According to r2SCAN meta-GGA, ordered Hg$_{0.5}$Zn$_{0.5}$S (space group I$\bar{4}$2d, #122) has a theoretical least direct gap of 0.98 eV and a theoretical band gap with spin-orbit coupling of 0.97 eV.
According to HSE06 hybrid DFT, Li$_2$Nb$_4$O$_{11}$ (space group C2/m, #12) has a theoretical least direct gap of 4.28 eV and a theoretical band gap with spin-orbit coupling of 4.12 eV.
At the HSE06 hybrid DFT level, PaMo2O8 (space group Cm) shows a theoretical least direct gap of 1.73 eV.
At the HSE06 hybrid DFT level, Na$_3$P$_4$ (space group R$\bar{3}$c, #167) shows a theoretical least direct gap of 2.25 eV and a theoretical band gap with spin-orbit coupling of 2.08 eV.
According to HSE06 hybrid DFT, BaInCrF$_6$ (space group P3m1, #156) has a theoretical least direct gap of 4.10 eV.
At the HSE06 hybrid DFT level, RbTlO (space group C2/m, #12) shows a theoretical least direct gap of 2.59 eV, a theoretical band gap with spin-orbit coupling of 1.95 eV and a theoretical least direct gap with spin-orbit coupling of 2.59 eV.
At the r2SCAN+rVV10 level, C$_{10}$H$_{10}$Cl$_3$MnN$_2$O (space group P$\bar{1}$, #2) shows a theoretical least direct gap of 1.10 eV.
According to HSE06 hybrid DFT, Cs$_2$LiRhH$_6$ (space group P$\bar{3}$m1, #164) has a theoretical least direct gap of 4.67 eV and a theoretical band gap with spin-orbit coupling of 4.55 eV.
According to HSE06 hybrid DFT, orthorhombic InVO$_4$ has a theoretical least direct gap of 4.71 eV and a theoretical band gap with spin-orbit coupling of 4.71 eV.
At the HSE06 hybrid DFT level, C$_{12}$H$_{12}$GdNaO$_{12}$ (space group C222$_1$, #20) shows a theoretical least direct gap of 3.78 eV.
According to HSE06 hybrid DFT, CaEu2ReO6 (space group P21/c) has a theoretical least direct gap of 0.19 eV.
At the HSE06 hybrid DFT level, Sn(SeO$_3$)$_2$ (space group P2$_1$/c, #14) shows a theoretical least direct gap of 5.25 eV, a theoretical band gap with spin-orbit coupling of 4.95 eV and a theoretical least direct gap with spin-orbit coupling of 5.25 eV.
At the HSE06 hybrid DFT level, C$_{10}$S$_2$Cl$_6$ (space group Pc, #7) shows a theoretical least direct gap of 2.73 eV and a theoretical band gap with spin-orbit coupling of 2.73 eV.
According to HSE06 hybrid DFT, RbLiMg$_2$Cl$_6$ (space group C2/c, #15) has a theoretical least direct gap of 6.35 eV and a theoretical band gap with spin-orbit coupling of 6.29 eV.
According to HSE06 hybrid DFT, In2NpBr8 (space group C2/m) has a theoretical least direct gap of 2.33 eV.
According to HSE06 hybrid DFT, AuNbS$_2$ (space group P$\bar{6}$m2, #187) has a theoretical least direct gap of 1.23 eV and a theoretical band gap with spin-orbit coupling of 0.00 eV.
At the HSE06 hybrid DFT level, potassium hafnium tin telluride (K2HfSnTe4) (space group P2/m) shows a theoretical least direct gap of 0.49 eV, a theoretical band gap with spin-orbit coupling of 0.31 eV and a theoretical least direct gap with spin-orbit coupling of 0.43 eV.
At the HSE06 hybrid DFT level, BaCo(PO4)2 (space group R-3) shows a theoretical least direct gap of 2.59 eV.
At the HSE06 hybrid DFT level, KNaNbBr$_6$ (space group P$\bar{3}$1c, #163) shows a theoretical least direct gap of 1.46 eV.
According to HSE06 hybrid DFT, GaCrTe$_3$ (space group P2$_1$/m, #11) has a theoretical least direct gap of 0.53 eV.
According to HSE06 hybrid DFT, Ru2ZrGe (space group Fm-3m) has a theoretical least direct gap of 0.70 eV, a theoretical band gap with spin-orbit coupling of 0.61 eV and a theoretical least direct gap with spin-orbit coupling of 0.66 eV.
At the r2SCAN+rVV10 level, KNaCa$_2$Cl$_6$ (space group R3, #146) shows a theoretical least direct gap of 6.13 eV.
According to HSE06 hybrid DFT, CsCmSe$_2$ (space group R$\bar{3}$m, #166) has a theoretical least direct gap of 2.67 eV and a theoretical band gap with spin-orbit coupling of 2.45 eV.
At the r2SCAN+rVV10 level, Sr2AcUS6 (space group P21/c) shows a theoretical least direct gap of 1.47 eV and a theoretical band gap with spin-orbit coupling of 1.23 eV.